Computed values

- amorphous In-Ga-Zn oxide (In:Ga:Zn = 3:1:1), O atom (bonded to 3 In; 3.11 Å from the defect) at interstitial H (charge -1; as H on metal; nearest metals Zn at 1.6 Å, In at 2.3 Å, In at 2.6 Å, Zn at 3.7 Å and Ga at 3.7 Å): HSE06 on r2SCAN geometries (remark: such values missed their lab check; a learned potential made the glass; usually not the lowest form at this charge; includes a lasting rearrangement of the glass) quadrupole coupling C_Q of ¹⁷O 4.29 MHz
- amorphous indium gallium oxide with an atomic In:Ga ratio of 2:1, O atom (bonded to 4 In; 2.93 Å from the defect) at an O vacancy holding one H (charge +1; as H on metal; the missing O was bonded to 2 In and 1 Ga; nearest metals Ga at 1.9 Å, In at 2.1 Å, In at 2.7 Å, In at 3.3 Å and In at 3.5 Å): LAK on r2SCAN geometries (remark: such values missed their lab check; a learned potential made the glass) quadrupole coupling C_Q of ¹⁷O 1.77 MHz
- amorphous InGaZnO4, O atom (bonded to 3 In and 1 Zn; 3.41 Å from the defect) at an O vacancy with one H 2.1 Å away (charge -1; as H on metal; the missing O was bonded to 1 Ga and 2 Zn; the metals nearest to the vacant site are Zn at 1.4 Å, Ga at 1.6 Å, Zn at 2.8 Å, Zn at 3.4 Å and Zn at 3.6 Å): LAK on r2SCAN geometries (remark: such values missed their lab check; a learned potential made the glass; metals trap two of the electrons, and in HSE06 such forms are almost never as stable as charge +1) quadrupole coupling C_Q of ¹⁷O 2.09 MHz
- In-Ga-Zn oxide (amorphous, 3:2:1 metal atomic ratio), O atom (bonded to 2 In and 1 Zn; to 1 In, 1 Ga and 1 Zn without the defect; 2.72 Å from the defect) at an O vacancy holding two H (charge 0; as two H on metals; the missing O was bonded to 2 In and 2 Ga; nearest metals Ga at 1.6 Å, Ga at 1.9 Å, In at 2.9 Å, In at 3.4 Å and In at 3.5 Å): LAK on r2SCAN geometries (remark: such values missed their lab check; a learned potential made the glass; includes a lasting rearrangement of the glass) quadrupole coupling C_Q of ¹⁷O -4.36 MHz
- amorphous gallium zinc oxide with an atomic Ga:Zn ratio of 2:1, O atom (bonded to 3 Ga and 1 Zn at 1.85 to 2.34 Å), quenched structure 5, no defects: r2SCAN (remark: such values missed their lab check; a learned potential made the glass) quadrupole coupling C_Q of ¹⁷O 3.28 MHz, field-gradient asymmetry η 0.66
- amorphous Ga-Zn oxide (Ga:Zn = 1:2), O atom (bonded to 1 Ga and 2 Zn; 2.64 Å from the defect) at an O vacancy holding two H (charge +2; as one H on metal and a hydroxyl; the missing O was bonded to 1 Ga and 3 Zn; nearest metals Ga at 1.7 Å, Zn at 2.3 Å, Zn at 2.8 Å, Zn at 3.0 Å and Zn at 3.4 Å): r2SCAN (remark: such values missed their lab check; a learned potential made the glass) quadrupole coupling C_Q of ¹⁷O 4.33 MHz, field-gradient asymmetry η 0.60
- In-Ga-Zn oxide (amorphous, 2:1:3 metal atomic ratio), O atom (bonded to 2 In, 1 Ga and 1 Zn; to 2 In, 1 Ga and 2 Zn without the defect; 3.17 Å from the defect) at interstitial H (charge -1; as a hydroxyl; nearest metals Zn at 2.5 Å, Ga at 2.7 Å, Zn at 2.7 Å, In at 2.9 Å and In at 2.9 Å): LAK on r2SCAN geometries (remark: such values missed their lab check; a learned potential made the glass; it may ionize in a larger cell; metals trap two of the electrons, and in HSE06 such forms are almost never as stable as charge +1; includes a lasting rearrangement of the glass) quadrupole coupling C_Q of ¹⁷O -1.17 MHz
- amorphous Ga-Zn oxide (Ga:Zn = 5:1), O atom (bonded to 3 Ga; 3.01 Å from the defect) at an O vacancy holding two H (charge +2; as one H on metal and a hydroxyl; the missing O was bonded to 2 Ga and 1 Zn; nearest metals Ga at 1.8 Å, Ga at 2.1 Å, Zn at 2.5 Å, Ga at 2.9 Å and Ga at 3.1 Å): HSE06 on r2SCAN geometries (remark: such values missed their lab check; a learned potential made the glass) quadrupole coupling C_Q of ¹⁷O 6.22 MHz
- In-Ga-Zn oxide (amorphous, 2:1:1 metal atomic ratio), O atom (bonded to 2 In and 1 Ga; 3.18 Å from the defect) at an O vacancy with one H 3.7 Å away (charge -1; as H on metal; the missing O was bonded to 1 In, 1 Ga and 1 Zn; the metals nearest to the vacant site are In at 2.2 Å, In at 2.6 Å, Ga at 3.3 Å, Zn at 3.6 Å and Ga at 3.8 Å): r2SCAN (remark: such values missed their lab check; a learned potential made the glass; it may ionize in a larger cell; metals trap two of the electrons, and in HSE06 such forms are almost never as stable as charge +1; includes a lasting rearrangement of the glass) quadrupole coupling C_Q of ¹⁷O 4.59 MHz, field-gradient asymmetry η 0.60
- In-Ga-Zn oxide (amorphous, 4:2:3 metal atomic ratio), O atom (bonded to 2 In and 1 Ga; 3.71 Å from the defect) at an O vacancy (charge 0; the missing O was bonded to 1 In, 1 Ga and 2 Zn; nearest metals Ga at 1.5 Å, Zn at 1.7 Å, Zn at 2.1 Å, In at 2.4 Å and Zn at 3.4 Å): HSE06 on r2SCAN geometries (remark: such values missed their lab check; a learned potential made the glass) quadrupole coupling C_Q of ¹⁷O -3.93 MHz
- amorphous In-Ga oxide (In:Ga = 1:2), O atom (of a hydroxyl; neighbours Ga at 1.86 Å (which has 4 O), Ga at 1.90 Å (4 O); H at 0.999 Å; 1.0 Å from the defect) at interstitial H (charge -1; as a hydroxyl; nearest metals Ga at 2.4 Å, Ga at 2.5 Å, Ga at 2.5 Å, In at 2.9 Å and Ga at 3.2 Å): LAK on r2SCAN geometries (remark: such values missed their lab check; a learned potential made the glass; metals trap two of the electrons, and in HSE06 such forms are almost never as stable as charge +1) quadrupole coupling C_Q of ¹⁷O 6.25 MHz, field-gradient asymmetry η 0.55
- amorphous indium zinc oxide with an atomic In:Zn ratio of 2:1, O atom (bonded to 2 In and 2 Zn at 2.04 to 2.11 Å), quenched structure 4, no defects: HSE06 on r2SCAN geometries (remark: such values missed their lab check; a learned potential made the glass) quadrupole coupling C_Q of ¹⁷O 2.20 MHz
- amorphous In-Ga oxide (In:Ga = 1:1), O atom (bonded to 1 In and 2 Ga; 2.95 Å from the defect) at an O vacancy holding two H (charge +2; as one H on metal and a hydroxyl; the missing O was bonded to 3 Ga; nearest metals Ga at 1.9 Å, Ga at 2.0 Å, Ga at 2.4 Å, In at 3.3 Å and Ga at 3.3 Å): HSE06 on r2SCAN geometries (remark: such values missed their lab check; a learned potential made the glass) quadrupole coupling C_Q of ¹⁷O 5.86 MHz
- amorphous Ga-Zn oxide (Ga:Zn = 1:1), O atom (bonded to 2 Ga and 1 Zn at 1.82 to 1.95 Å), defect-free, quenched sample 3: HSE06 on r2SCAN geometries (remark: such values missed their lab check; a learned potential made the glass) quadrupole coupling C_Q of ¹⁷O 4.17 MHz
- amorphous In-Ga oxide (In:Ga = 1:5), O atom (bonded to 3 Ga; 3.66 Å from the defect) at interstitial H (charge -1; as a hydroxyl; nearest metals Ga at 2.6 Å, Ga at 2.6 Å, Ga at 2.7 Å, Ga at 2.8 Å and Ga at 3.0 Å): HSE06 on r2SCAN geometries (remark: such values missed their lab check; a learned potential made the glass; metals trap two of the electrons, and in HSE06 such forms are almost never as stable as charge +1; includes a lasting rearrangement of the glass) quadrupole coupling C_Q of ¹⁷O 6.18 MHz
- In-Ga-Zn oxide (amorphous, 5:1:3 metal atomic ratio), O atom (bonded to 2 In and 1 Zn at 1.89 to 2.12 Å), quenched structure 5, no defects: HSE06 on r2SCAN geometries (remark: such values missed their lab check; a learned potential made the glass) quadrupole coupling C_Q of ¹⁷O 4.53 MHz
- In-Ga-Zn oxide (amorphous, 1:2:1 metal atomic ratio), O atom (bonded to 1 In and 2 Ga at 1.84 to 2.39 Å), quenched structure 6, no defects: HSE06 on r2SCAN geometries (remark: such values missed their lab check; a learned potential made the glass) quadrupole coupling C_Q of ¹⁷O 5.59 MHz
- amorphous In-Ga-Zn oxide (In:Ga:Zn = 2:3:1), O atom (bonded to 3 Ga; 2.84 Å from the defect) at an O vacancy holding one H (charge -1; as H on metal; the missing O was bonded to 2 In and 2 Ga; nearest metals In at 1.6 Å, In at 2.1 Å, Ga at 2.2 Å, Ga at 2.3 Å and Zn at 3.4 Å): HSE06 on r2SCAN geometries (remark: such values missed their lab check; a learned potential made the glass; metals trap two of the electrons, and in HSE06 such forms are almost never as stable as charge +1) quadrupole coupling C_Q of ¹⁷O 5.89 MHz
- amorphous indium zinc oxide with an atomic In:Zn ratio of 1:5, O atom (bonded to 1 In and 2 Zn; to 1 In and 3 Zn without the defect; 3.05 Å from the defect) at an O vacancy holding one H (charge +1; as H on metal; the missing O was bonded to 1 In and 3 Zn; nearest metals In at 2.0 Å, Zn at 2.1 Å, Zn at 2.3 Å, Zn at 3.1 Å and Zn at 3.2 Å): LAK on r2SCAN geometries (remark: such values missed their lab check; a learned potential made the glass) quadrupole coupling C_Q of ¹⁷O 4.86 MHz
- amorphous gallium zinc oxide with an atomic Ga:Zn ratio of 1:5, O atom (bonded to 4 Zn at 1.93 to 2.03 Å), quenched structure 3, no defects: HSE06 on r2SCAN geometries (remark: such values missed their lab check; a learned potential made the glass) quadrupole coupling C_Q of ¹⁷O -2.02 MHz
- amorphous indium zinc oxide with an atomic In:Zn ratio of 1:3, O atom (bonded to 1 In and 3 Zn; 3.96 Å from the defect) at interstitial H (charge -1; as a hydroxyl; nearest metals Zn at 2.3 Å, Zn at 2.4 Å, Zn at 2.5 Å, Zn at 2.5 Å and Zn at 2.5 Å): r2SCAN (remark: such values missed their lab check; a learned potential made the glass; it may ionize in a larger cell; metals trap two of the electrons, and in HSE06 such forms are almost never as stable as charge +1) quadrupole coupling C_Q of ¹⁷O -2.51 MHz, field-gradient asymmetry η 0.36
- In-Ga-Zn oxide (amorphous, 4:1:1 metal atomic ratio), O atom (bonded to 4 In; 3.41 Å from the defect) at an O vacancy (charge 0; the missing O was bonded to 4 In; nearest metals In at 1.6 Å, In at 1.9 Å, In at 2.0 Å, In at 2.7 Å and In at 3.6 Å): r2SCAN (remark: such values missed their lab check; a learned potential made the glass) quadrupole coupling C_Q of ¹⁷O 3.56 MHz, field-gradient asymmetry η 0.51
- amorphous In-Ga-Zn oxide (In:Ga:Zn = 3:1:2), O atom (bonded to 3 In and 1 Zn; 3.60 Å from the defect) at interstitial H (charge +1; as a hydroxyl; nearest metals Zn at 2.3 Å, Zn at 2.5 Å, Zn at 2.8 Å, Ga at 3.1 Å and Zn at 3.1 Å): HSE06 on r2SCAN geometries (remark: such values missed their lab check; a learned potential made the glass) quadrupole coupling C_Q of ¹⁷O -3.44 MHz
- amorphous In-Ga-Zn oxide (In:Ga:Zn = 1:1:2), O atom (bonded to 1 In, 2 Ga and 1 Zn; to 2 Ga and 1 Zn without the defect; 3.61 Å from the defect) at an O vacancy (charge +2; the missing O was bonded to 1 In and 2 Ga; nearest metals Ga at 1.8 Å, In at 2.4 Å, Ga at 2.7 Å, Ga at 3.2 Å and In at 3.6 Å): r2SCAN (remark: such values missed their lab check; a learned potential made the glass) quadrupole coupling C_Q of ¹⁷O 2.81 MHz, field-gradient asymmetry η 0.60